At the DFT-LDA level, Mo2Se3Te in P-3m1 (P-3m1 order with 24% unlike pairs) (remark: doubtful: it includes the strain energy of another functional's geometry) shows an energy relative to the P3m1 order with 6% unlike pairs of 1.035 meV/atom.